DFT results

crystal, space group, method, calculated onset above band gap [eV], onset of direct absorption at 10 per μm [eV], direct absorption at 589 nm [per μm], efficiency of an ideal solar cell 0.5 μm thick by direct absorption [%]
rhombohedral BBr₁₂Sc₇, "R3̄, No. 148", r²SCAN+rVV10 shifted to the HSE06 gap, 0.07, 0.90, 9.8, 23.8